With r2SCAN meta-GGA, we obtain for the 99Ru Mössbauer spectrum of Y2RuSnSi (C2/m, no. 12) a Ru Mössbauer shift δ (w.r.t. Ru metal) of -0.35 mm/s, a Ru quadrupole coupling constant of 0.29 mm/s, a Vzz at the Ru nucleus of 3.81 ×10²¹ V/m² and an asymmetry parameter of the electric field gradient at Ru of 0.49.